ωB97M-V//ωB97X-D3(BJ) predicts that the gas-phase ion-pair formation e⁻ + SO2H2 → S(O)H2⁺ + O⁻ + e⁻ (remark: not checked against measurements) has a 0 K thermochemical threshold energy of 12.80 eV.